Simulation summary

Crystal & Case & Theory & Remark & Result \\
\hline
amorphous Ga-Zn-O with Ga:Zn = 1:2 & Zn atom (neighbours O at 1.99, 2.00 and 2.02 Å; H at 1.61 Å; nearest metal Zn at 2.70 Å; 1.61 Å from the defect) at interstitial H (charge -1; as H on metal; nearest metals Zn at 1.6 Å, Zn at 1.7 Å, Zn at 2.9 Å, Zn at 3.1 Å and Ga at 3.2 Å) & r2SCAN ΔSCF & not checked against measurements; a learned potential made the glass; usually not the lowest form at this charge; without the cell's charged background, about 0.2 eV higher per unit of positive charge & Zn 2p core-level binding energy shift relative to the Zn average in the defect-free film 0.07 eV \\
the reaction HfH(cyclo[CCHCHCHCH])Cp(NH)* → Hf(cyclo[CCHCHCHCH])Cp(NH)* + H* on Hf/N-terminated HfN(100) & - & r2SCAN+rVV10//rev-vdW-DF2 & the same calculation in rev-vdW-DF2 missed its lab check & barrier height from the adsorbed reactant to the transition state 0.72 eV \\
baddeleyite-type hafnium dioxide & substitutional Al impurity at the Hf site next to a substitutional W impurity at the Hf site (Al$_{Hf}$–W$_{Hf}$), charge -2, spin 3/2, about C1 symmetry, nucleus: Hf with 7 O at 2.03 to 2.27 Å, 3.12 Å from the atom with the most spin & r2SCAN on HSE06 geometries & hardly checked against measurements for such a metal; the isotropic part lacks core polarization & isotropic component of the ¹⁷⁷Hf hyperfine tensor 6.17 MHz; axial part (A∥ − A$_{iso}$)/2 of the ¹⁷⁷Hf hyperfine tensor 0.18 MHz \\
oxygen-vacancy–hydrogen complex near the interface of SiO$_2$-capped polar GaN & depth 1.4 Å in a-SiO$_2$ from interface 2 with the N face (000$\bar{1}$) of GaN & r2SCAN meta-GGA & one site in one model; the passivant doesn't stay bonded at the defect; not checked against measurements & binding energy of H referenced to interstitial H (3.9 Å into the amorphous SiO$_2$), Fermi energy at the CBM of GaN, positive = bound -0.07 eV \\